Calculated properties

monoclinic Zn2CdTe3 (Cc, monoclinic), +0.75% biaxial strain in the (001) plane / SevenNet-l3i5+D3(BJ) (machine-learned potential) / strain energy: 0.898 meV/atom / mean in-plane stress (negative in compression): 0.629 GPa
triclinic V5NbHf2S12 (P1, triclinic), +1.2% biaxial strain in the (001) plane / PBEsol / strain energy: 2.460 meV/atom / mean in-plane stress (negative in compression): 1.720 GPa
cubic GaPtNb (F-43m, cubic), -1% uniaxial strain along [001] / r2SCAN / strain energy: 0.859 meV/atom / uniaxial normal stress (compression negative): -1.434 GPa
trigonal Zn5CdS4Se2 (P3m1, trigonal), +4.5% shear strain between [0001] and [11-20] / Stillinger-Weber (force field) / strain energy: 4.182 meV/atom / τ_shear: 1.388 GPa
cubic IrZrSb (F-43m, cubic), -3.6% biaxial strain in the (001) plane / r2SCAN / strain energy: 50.04 meV/atom / mean in-plane stress (negative in compression): -10.84 GPa
tetragonal ordered Mg0.5Hg0.5Se (P-4m2, tetragonal), +1.2% biaxial strain in the (001) plane / PBEsol / strain energy: 0.960 meV/atom / mean in-plane stress (negative in compression): 0.476 GPa
tetragonal La2O2Se (I4/mmm, tetragonal), +1% biaxial strain in the (001) plane, other dimensions held / r2SCAN / strain energy: 2.378 meV/atom / mean in-plane stress (negative in compression): 1.989 GPa
triclinic Al2BaSiSe6 (P1, triclinic), +2.4% biaxial strain in the (010) plane / MACE-MPA-0 (machine-learned potential) / strain energy: 4.865 meV/atom / mean in-plane stress (negative in compression): 1.131 GPa
tetragonal ZnMg5O6 (P4/mmm, tetragonal), +1% biaxial strain in the (001) plane / rigid-ion Morse (force field) / strain energy: 1.843 meV/atom / mean in-plane stress (negative in compression): 3.044 GPa
tetragonal AlBAs2 (P-4m2, tetragonal), -0.8% uniaxial strain along [001] / PBEsol / strain energy: 0.557 meV/atom / uniaxial normal stress (compression negative): -1.201 GPa
trigonal ordered Ba0.5Sr0.5AlGaO4 (P-3, trigonal), +1% biaxial strain in the (0001) plane / PBEsol / strain energy: 1.899 meV/atom / mean in-plane stress (negative in compression): 2.161 GPa
antiperovskite Sr3SnO (Pm-3m), +2.4% biaxial strain in the (001) plane / LDA / strain energy: 10.27 meV/atom / mean in-plane stress (negative in compression): 2.595 GPa
rhombohedral GdKTe2 (R-3m, rhombohedral), -0.8% uniaxial strain along [0001] / PET-OMat-S (machine-learned potential) / strain energy: 0.244 meV/atom / uniaxial normal stress (compression negative): -0.255 GPa
monoclinic YBS3 (C2/m, monoclinic), +2.25% biaxial strain in the (001) plane, other dimensions held / PBEsol / strain energy: 10.40 meV/atom / mean in-plane stress (negative in compression): 4.039 GPa
rhombohedral KN3 (R-3m, rhombohedral), +4.5% shear strain between [1-100] and [11-20] / r2SCAN+D3(BJ)-ATM / strain energy: 0.585 meV/atom / τ_shear: 0.209 GPa
rhombohedral IrLaH6 (R-3m, rhombohedral), +1.2% biaxial strain in the (11-20) plane / vdW-DF-cx / strain energy: 1.296 meV/atom / mean in-plane stress (negative in compression): 1.849 GPa
trigonal RhAgRb2H6 (P-3m1, trigonal), -4.5% biaxial strain in the (0001) plane / mBEEF / strain energy: 12.62 meV/atom / mean in-plane stress (negative in compression): -2.667 GPa
rhombohedral BiScBa2O6 (R-3, rhombohedral), +1% biaxial strain in the (0001) plane / HSE06 (remark: doubtful) / strain energy: 2.574 meV/atom / mean in-plane stress (negative in compression): 2.777 GPa
orthorhombic SnS (Pnma, orthorhombic), +2% uniaxial strain along [001] / PBEsol (remark: doubtful: it relaxed to a cell whose proportions differ from the given one's by over 8%) / strain energy: 0.689 meV/atom / uniaxial normal stress (compression negative): 0.479 GPa
Na2LiRhCl6 (R3), +1.6% uniaxial strain along [0001], other dimensions held / MACE-MPA-0 (machine-learned potential) / strain energy: 0.540 meV/atom / uniaxial normal stress (compression negative): 0.404 GPa
orthorhombic Cs2H2FCl3 (Fmm2, orthorhombic), +2.4% uniaxial strain along [100], other dimensions held / PBEsol / strain energy: 0.906 meV/atom / uniaxial normal stress (compression negative): 0.439 GPa
Ba2LaNbO6 (C2/m), +2% uniaxial strain along [010] / PET-MAD-S 1.6+D3(BJ) (machine-learned potential) / strain energy: 2.657 meV/atom / uniaxial normal stress (compression negative): 2.659 GPa
trigonal AlIn5P4Sb2 (P3m1, trigonal), +0.75% uniaxial strain along [1-100] / GAM / strain energy: 0.205 meV/atom / uniaxial normal stress (compression negative): 0.425 GPa
trigonal ordered In0.5Ga0.5Se (P3m1, trigonal), +4.5% shear strain between [11-20] and [0001] / r2SCAN+rVV10 / strain energy: 1.516 meV/atom / τ_shear: 0.364 GPa